formula	space group	functional	remark	E_mix (ref. Sn4BiP2 and Sn4BiAs2, both R-3m) [meV per atom]
Sn4BiAsP	P21/m	PBEsol+D3(BJ)	doubtful: it includes the strain energy of another functional's geometry	2.649